Computed values

Task: estimate the rev-vdW-DF2 result for an ordered monolayer of the carboxylic acid C7H6O2 (R-COOH → RCOO* + ½ H2, R = phenyl) on clean NiAl(110) surface (Γ = 3.46 molecules nm⁻², 2/cell).
Answer: mean number of surface anchoring bonds 2 per molecule and mean bond length between adsorbate O and surface Al 1.89 angstrom